Simulation summary

When a Zn atom (neighbours O at 1.88, 2.01 and 2.02 Å; H at 1.63 Å; nearest metal Zn at 2.72 Å; 1.63 Å from the defect) at an O vacancy holding one H (charge -1; as H on metal; the missing O was bonded to 1 Ga and 2 Zn; nearest metals Zn at 1.6 Å, Zn at 1.7 Å, Zn at 2.1 Å, Zn at 2.2 Å and Zn at 3.3 Å) in a-InGaZnO (In:Ga:Zn = 1:1:4) is calculated with HSE06 on r2SCAN geometries (remark: such values missed their lab check; a learned potential made the glass; it may ionize in a larger cell; metals trap two of the electrons, and in HSE06 such forms are almost never as stable as charge +1; includes a lasting rearrangement of the glass), the quadrupole coupling C_Q of ⁶⁷Zn is 18.5 MHz and the field-gradient asymmetry η is 0.80. When a Zn atom (bonded to 4 O; 3.98 Å from the defect) at interstitial H (charge -1; as H on metal; nearest metals Zn at 1.6 Å, Zn at 1.8 Å, Ga at 2.8 Å, Ga at 2.9 Å and Ga at 3.1 Å) in a-Ga-Zn-O (cation ratio Ga:Zn = 1:2) is calculated with LAK on r2SCAN geometries (remark: such values missed their lab check; a learned potential made the glass; usually not the lowest form at this charge), the quadrupole coupling C_Q of ⁶⁷Zn is 23.8 MHz. We ran HSE06 on r2SCAN geometries on a Zn atom (bonded to 4 O; 3.73 Å from the defect) at an O vacancy (charge 0; the missing O was bonded to 2 Ga and 1 Zn; nearest metals Ga at 2.1 Å, Ga at 2.4 Å, Zn at 2.6 Å, In at 3.6 Å and In at 3.6 Å) in amorphous InGaZnO4 of low density (4.75 g/cm³) (remark: such values missed their lab check; a learned potential made the glass) and found that its quadrupole coupling C_Q of ⁶⁷Zn is -30.6 MHz. When a Zn atom (bonded to 4 O; 3.97 Å from the defect) at an O vacancy holding two H (charge +2; as one H on metal and a hydroxyl; the missing O was bonded to 4 Zn; nearest metals Zn at 2.1 Å, Zn at 2.2 Å, Zn at 2.3 Å, Zn at 2.8 Å and Zn at 3.7 Å) in a-Ga-Zn-O (cation ratio Ga:Zn = 1:5) is calculated with HSE06 on r2SCAN geometries (remark: such values missed their lab check; a learned potential made the glass), the quadrupole coupling C_Q of ⁶⁷Zn is 19.1 MHz. When a Zn atom (bonded to 4 O; 3.21 Å from the defect) at an O vacancy holding two H (charge +2; as one H on metal and a hydroxyl; the missing O was bonded to 3 In and 1 Zn; nearest metals Zn at 1.9 Å, In at 2.0 Å, In at 2.3 Å, In at 2.9 Å and Zn at 3.7 Å) in amorphous In-Ga-Zn oxide (In:Ga:Zn = 1:1:2) is calculated with HSE06 on r2SCAN geometries (remark: such values missed their lab check; a learned potential made the glass; the sign means little, as η is near 1), the quadrupole coupling C_Q of ⁶⁷Zn is -11.4 MHz. When a Zn atom (bonded to 4 O; 2.77 Å from the defect) at interstitial H (charge -1; as a hydroxyl; nearest metals Zn at 2.3 Å, Zn at 2.4 Å, In at 2.7 Å, Zn at 2.7 Å and Zn at 2.8 Å) in a-In-Zn-O (cation ratio In:Zn = 1:3) is calculated with LAK on r2SCAN geometries (remark: such values missed their lab check; a learned potential made the glass; it may ionize in a larger cell; metals trap two of the electrons, and in HSE06 such forms are almost never as stable as charge +1), the quadrupole coupling C_Q of ⁶⁷Zn is 27.4 MHz. We ran HSE06 on r2SCAN geometries on a Zn atom (bonded to 4 O at 1.93 to 2.05 Å) (the 2nd highest in coupling of 3 such) in a-In-Zn-O (cation ratio In:Zn = 1:5) (defect-free, quenched sample 2) (remark: such values missed their lab check; a learned potential made the glass) and found that its quadrupole coupling C_Q of ⁶⁷Zn is 19.8 MHz. When a Zn atom (bonded to 4 O at 1.92 to 2.16 Å) in amorphous In-Zn oxide (In:Zn = 1:1) (defect-free, quenched sample 4) is calculated with DFT-r2SCAN (remark: such values missed their lab check; a learned potential made the glass), the quadrupole coupling C_Q of ⁶⁷Zn is 26.3 MHz and the field-gradient asymmetry η is 0.52. When a Zn atom (bonded to 4 O; 3.78 Å from the defect) at an O vacancy holding one H (charge +1; as H on metal; the missing O was bonded to 2 Ga and 2 Zn; nearest metals Zn at 1.6 Å, Zn at 1.9 Å, Ga at 3.1 Å, Zn at 3.1 Å and Ga at 3.2 Å) in a-Ga-Zn-O (cation ratio Ga:Zn = 1:1) is calculated with LAK on r2SCAN geometries (remark: such values missed their lab check; a learned potential made the glass; includes a lasting rearrangement of the glass), the quadrupole coupling C_Q of ⁶⁷Zn is 14.7 MHz. When a Zn atom (bonded to 4 O at 1.96 to 2.08 Å) in amorphous In-Ga-Zn oxide (In:Ga:Zn = 3:1:2) (defect-free, quenched sample 3) is calculated with LAK on r2SCAN geometries (remark: such values missed their lab check; a learned potential made the glass), the quadrupole coupling C_Q of ⁶⁷Zn is 16.6 MHz. When a Zn atom (bonded to 4 O; 3.95 Å from the defect) at an O vacancy holding two H (charge 0; as two H on metals; the missing O was bonded to 2 In and 2 Ga; nearest metals Ga at 1.7 Å, Ga at 2.2 Å, In at 2.4 Å, In at 2.4 Å and Zn at 3.6 Å) in a-InGaZnO (In:Ga:Zn = 4:2:3) is calculated with HSE06 on r2SCAN geometries (remark: such values missed their lab check; a learned potential made the glass), the quadrupole coupling C_Q of ⁶⁷Zn is 26.4 MHz. We ran LAK on r2SCAN geometries on a Zn atom (neighbours O at 1.89, 1.94, 1.97 and 2.32 Å; nearest metal Zn at 3.21 Å; 1.89 Å from the defect) at an O vacancy (charge +2; the missing O was bonded to 1 In, 1 Ga and 2 Zn; nearest metals Zn at 1.9 Å, In at 2.4 Å, Zn at 2.8 Å, Ga at 2.8 Å and Ga at 3.6 Å) in a-InGaZnO (In:Ga:Zn = 2:1:1) (remark: such values missed their lab check; a learned potential made the glass; includes a lasting rearrangement of the glass) and found that its quadrupole coupling C_Q of ⁶⁷Zn is 33.5 MHz and its field-gradient asymmetry η is 0.33. We ran HSE06 on r2SCAN geometries on a Zn atom (bonded to 4 O; 3.06 Å from the defect) at interstitial H (charge +1; as a hydroxyl; nearest metals Zn at 2.4 Å, Ga at 2.4 Å, In at 2.7 Å, Zn at 3.1 Å and In at 3.1 Å) in a-InGaZnO (In:Ga:Zn = 1:3:2) (remark: such values missed their lab check; a learned potential made the glass) and found that its quadrupole coupling C_Q of ⁶⁷Zn is -13.7 MHz. When a Zn atom (bonded to 4 O; to 5 O without the defect; 2.02 Å from the defect) at an O vacancy (charge 0; the missing O was bonded to 1 In, 2 Ga and 1 Zn; nearest metals Ga at 1.5 Å, In at 1.9 Å, Zn at 2.0 Å, Ga at 2.4 Å and In at 3.2 Å) in a-InGaZnO (In:Ga:Zn = 2:1:3) is calculated with HSE06 on r2SCAN geometries (remark: such values missed their lab check; a learned potential made the glass), the quadrupole coupling C_Q of ⁶⁷Zn is 13.7 MHz. When a Zn atom (bonded to 4 O and 1 H; to 4 O without the defect; 2.01 Å from the defect) at interstitial H (charge -1; as H on metal; nearest metals In at 1.9 Å, Zn at 2.0 Å, In at 2.0 Å, Ga at 3.2 Å and In at 3.5 Å) in amorphous In-Ga-Zn oxide (In:Ga:Zn = 4:1:1) is calculated with HSE06 on r2SCAN geometries (remark: such values missed their lab check; a learned potential made the glass; usually not the lowest form at this charge), the quadrupole coupling C_Q of ⁶⁷Zn is -17.1 MHz.